Calculated properties

- V_O–H complex near the o-Hf$_{0.5}$Zr$_{0.5}$O$_{2}$(100)/a-SiO$_{2}$ interface, 5.7 Å into the amorphous SiO2 from interface 1: TASK (remark: one site in one model; a metastable level in HSE06; the passivant doesn't stay bonded at the defect; includes a wider rearrangement of the stack; its depth differs with its charge; the same calculation in HSE06 missed its lab check) Fermi energy, from the orthorhombic Hf$_{0.5}$Zr$_{0.5}$O$_{2}$ VBM, at which charge states +3 and +2 are equally stable 3.40 eV